Relaxed structures from a DFT study of amorphous Ni36Al24C40; melt-quenched

They can include metastable forms, forms that only their symmetry keeps from distorting, and reference structures, such as a clean host or a free molecule. Many lattices were held, and may come from another functional. Learned potentials proposed many of the starting structures, and made any amorphous part.

A cell of the glass (34 Al, 56 C and 50 Ni atoms), relaxed in PBEsol with its volume free:
140
Lattice="11.4423 0 0 0 11.4423 0 0 0 11.4423" pbc="T T T"
Ni 2.059 3.69 0.158
Ni 1.042 6.157 0.188
C 9.825 7.799 0.401
Ni 7.451 1.994 0.532
C 0.564 10.945 0.525
Ni 5.03 1.549 0.591
Al 5.774 8.364 0.638
C 5.926 3.191 0.705
C 1.793 7.884 0.718
C 10.717 11.178 0.726
Al 7.284 4.825 0.839
Ni 9.805 5.907 0.807
Ni 3.953 10.706 0.784
C 3.2 0.95 1.063
Ni 9.39 3.489 1.137
C 9.003 8.579 1.055
C 2.996 2.281 1.191
Al 6.555 11.302 1.175
Ni 4.271 3.747 1.38
Ni 3.528 8.274 1.398
Al 3.055 5.826 1.46
Ni 5.438 6.171 1.516
Al 1.575 9.694 1.696
Ni 0.132 4.681 2.04
Ni 7.615 9.266 2.008
Al 10.014 9.99 2.21
C 8.679 5.204 2.308
Ni 6.405 2.995 2.474
Ni 1.412 7.315 2.523
Ni 2.047 3.225 2.559
Al 8.676 1.571 2.698
C 9.953 5.55 2.701
Ni 5.263 9.583 2.728
C 10.376 2.719 2.798
C 0.244 2.806 2.831
Al 3.351 11.31 2.967
C 0.161 9.157 3.126
C 6.804 10.529 3.167
Ni 7.029 5.203 3.304
Al 6.316 7.432 3.336
Ni 5.653 0.58 3.412
Ni 4.461 5.154 3.494
Al 4.285 2.719 3.556
Al 3.191 8.59 3.72
C 9.156 11.234 3.662
Al 1.82 5.254 3.829
C 0.067 8.001 3.846
Ni 9.196 3.971 3.906
C 8.026 10.309 3.871
C 6.921 1.845 4.002
Ni 11.071 6.214 4.022
C 7.603 2.957 4.228
Ni 1.449 10.439 4.172
Al 1.253 1.694 4.303
C 10.215 11.325 4.536
C 11.411 0.343 4.877
Ni 3.44 1.017 4.923
Ni 4.516 10.204 4.955
Ni 1.52 7.495 5.086
Ni 2.701 3.378 5.246
C 4.433 4.256 5.198
C 7.918 9.651 5.211
C 4.424 8.371 5.441
Ni 6.259 8.491 5.485
Ni 0.376 4.251 5.558
C 9.048 5.198 5.562
Ni 7.793 6.623 5.613
Al 5.684 1.086 5.681
Ni 7.432 4.262 5.655
Ni 3.191 5.656 5.727
C 3.39 7.483 5.732
C 8.45 8.381 5.699
C 10.362 5.472 5.754
Al 10.435 7.79 5.811
C 5.558 3.827 5.882
Al 5.531 6.038 5.989
Ni 11.216 10.366 6.07
C 1.26 2.718 6.233
C 1.045 8.997 6.205
C 7.759 10.517 6.343
Ni 11.367 1.494 6.611
C 7.168 0.225 6.728
C 5.973 2.803 6.691
Al 3.26 11.074 6.751
Ni 3.814 8.835 7.244
C 1.898 9.489 7.2
Ni 9.225 9.586 7.161
Ni 5.619 10.537 7.209
Ni 11.416 6.069 7.274
Ni 2.473 1.761 7.354
Al 1.901 4.286 7.478
Al 7.497 1.923 7.624
Al 2.022 7.305 7.603
C 9.949 2.045 7.655
Al 7.459 8.155 7.677
C 9.101 3.042 7.932
Al 7.49 5.475 7.931
Ni 11.369 8.716 8.025
C 5.484 5.479 8.08
C 5.561 8.642 8.116
Al 0.955 11.336 8.081
Al 4.74 2.441 8.256
Ni 10.002 0.313 8.373
C 9.04 4.377 8.424
Ni 7.59 10.871 8.606
C 10.294 5.05 8.683
C 0.106 4.44 8.836
Al 4.549 7.079 8.848
C 6.154 9.623 8.844
C 10.099 9.819 8.863
C 5.061 4.549 9.011
Ni 3.871 0.265 9.073
Al 10.03 7.008 9.138
Ni 2.267 9.612 9.084
C 2.841 1.927 9.248
Al 11.386 2.333 9.336
Ni 1.579 5.708 9.29
C 8.013 7.093 9.264
Ni 3.329 3.84 9.533
C 9.257 10.491 9.749
Al 6.386 1.033 10.02
C 1.863 2.321 10.133
Al 8.405 3.335 10.101
Ni 11.414 10.623 10.144
Ni 5.975 3.392 10.28
C 7.25 6.833 10.34
C 3.629 10.17 10.323
Al 0.776 8.302 10.421
Ni 5.701 10.25 10.495
Ni 3.002 7.351 10.593
C 2.697 5.346 10.766
Ni 4.625 5.432 10.768
Al 2.113 0.302 10.853
C 10.101 2.662 10.863
Al 11.138 4.33 11.004
C 10.696 7.128 11.031
C 4.085 9.037 10.997
Al 7.969 9.576 10.957
Al 9.415 0.836 11.108
C 6.386 6.486 11.281

A cell of the glass (34 Al, 56 C and 50 Ni atoms), relaxed in PBEsol with its volume free:
140
Lattice="11.3418 0 0 0 11.3418 0 0 0 11.3418" pbc="T T T"
Ni 1.166 0.265 0.018
Al 3.525 1.342 0.023
Ni 10.291 7.546 0.106
C 6.955 9.835 0.056
C 5.609 10.355 0.282
C 3.327 3.405 0.376
Al 8.816 5.367 0.401
C 1.989 8.188 0.622
C 9.972 9.39 0.804
Ni 6.954 3.822 1.035
Al 2.926 9.995 1.003
C 5.293 7.214 1.149
Ni 8.388 1.943 1.293
Al 0.218 5.696 1.285
C 0.236 1.121 1.528
C 2.016 7.173 1.537
Ni 5.226 0.335 1.644
C 0.3 2.569 1.57
C 3.4 4.064 1.642
Ni 0.42 8.994 1.596
Ni 8.077 9.328 1.631
Ni 4.706 2.666 1.74
C 10.044 4.572 1.873
Ni 7.088 6.715 1.883
C 10.589 3.35 2.046
Ni 4.983 5.299 1.97
Ni 5.685 9.321 1.958
C 9.951 9.956 2.103
Ni 2.565 5.586 2.259
Ni 1.364 11.215 2.385
Al 9.611 7.384 2.514
Ni 10.003 0.468 2.572
C 6.716 4.842 2.562
Al 3.899 7.667 2.608
Al 7.312 11.296 2.834
Ni 8.538 5.006 2.932
Al 3.201 1.202 3.066
C 5.466 1.549 3.052
C 8.436 1.673 3.109
Ni 0.834 6.998 3.075
Ni 3.511 9.995 3.337
Ni 6.934 3.04 3.359
Ni 0.681 2.025 3.484
Ni 3.082 3.548 3.552
C 1.578 9.81 3.62
Al 7.07 8.182 3.661
Ni 9.672 2.889 3.789
C 5.217 9.196 3.751
Ni 9.181 9.752 3.803
C 0.885 8.683 3.896
Ni 6.465 5.664 4.191
Al 4.101 5.56 4.277
C 5.824 1.662 4.39
Al 1.445 5.111 4.527
Ni 1.841 0.003 4.746
Al 10.045 5.539 4.682
Ni 7.991 1.199 4.825
C 11.251 3.797 4.752
Ni 10.738 7.865 4.755
Al 10.658 0.417 4.893
Ni 4.526 7.822 4.941
C 5.082 9.79 5
Ni 1.847 7.542 5.24
C 7.977 9.022 5.239
C 11.009 2.524 5.26
Ni 4.041 1.691 5.402
Ni 8.041 4.203 5.393
C 9.159 8.433 5.43
Al 1.836 2.458 5.553
Al 5.652 3.499 5.558
Al 5.898 0.166 5.784
C 7.302 5.811 5.905
C 3.415 6.859 6.038
Ni 3.354 4.158 6.153
C 1.837 10.242 6.212
Ni 5.305 5.727 6.392
Al 6.44 8.632 6.435
Ni 10.233 3.874 6.636
Al 3.909 9.848 6.639
C 7.98 1.999 6.746
Ni 9.375 7 6.722
C 1.93 9.001 6.685
C 7.549 0.741 6.766
Ni 0.426 5.791 6.848
C 7.097 6.787 6.798
C 10.498 11.294 6.853
C 4.297 0.517 6.999
Ni 11.322 1.69 6.996
Al 11.258 8.543 7.012
Ni 2.254 0.489 7.105
C 8.407 3.247 7.053
C 3.449 5.978 7.136
C 2.176 5.351 7.592
C 10.128 10.274 7.59
Ni 1.987 7.46 7.704
Al 3.802 2.304 7.822
C 10.097 5.364 7.819
Ni 1.546 3.552 7.855
C 5.352 9.26 7.988
Ni 5.486 3.831 8.204
C 9.101 6.067 8.453
Al 8.002 0.026 8.592
Al 7.913 4.303 8.65
C 0.356 2.196 8.726
Al 5.012 11.138 8.747
Al 7.224 6.857 8.789
C 1.765 11.149 8.762
C 5.871 2.257 8.913
Al 4.538 6.184 8.853
Ni 10.76 7.026 8.941
C 5.158 8.15 8.902
Al 9.324 8.956 8.871
Ni 10.484 0.286 9.012
Al 10.723 3.958 9.296
C 6.224 5.203 9.345
Ni 2.117 1.593 9.354
Ni 1.626 5.76 9.377
Ni 6.903 9.154 9.371
C 6.397 1.176 9.455
C 1.163 10.37 9.698
Ni 3.155 3.91 9.849
C 11.319 1.91 10.024
Al 1.452 8.261 9.963
Ni 3.073 10.724 10.092
C 8.969 3.808 10.268
C 4.864 8.477 10.264
C 11.28 6.18 10.571
Ni 10.976 9.77 10.59
Al 5.361 3.767 10.672
C 4.578 9.859 10.719
Ni 8.639 10.37 10.742
C 0.509 4.926 10.753
Ni 6.243 5.943 11.123
C 8.349 3.132 11.239
C 4.814 7.349 11.166
Al 7.832 7.846 11.185
Al 6.919 0.745 11.324
Al 10.065 0.89 11.33
Al 1.277 3.098 11.27
Al 3.228 5.963 11.271
